Computed values

Task: estimate the DFT-PBE result for BaLu2F8 (I-42m).
Answer: net spin moment 0.00 μB per atom

Task: estimate the DFT (r2SCAN) result for Re6BeB2 (P6_222).
Answer: formation energy -0.28 eV atom⁻¹